DFT results

crystal, functional, molybdenum-bromine distance in the activated complex (bond being broken) [Å], transition-state Br–B distance for the bond being formed [Å], magnitude of the TS imaginary frequency with the slab atoms held fixed [cm^-1], net adsorbate charge at the transition state from Bader analysis [e], ZPE(TS) − ZPE(reactant state) [eV]
MoO2Br2* + B* → MoO2Br* + BBr* on Mo(110), rev-vdW-DF2, 3.27, 2.55, 61, -2.87, -0.02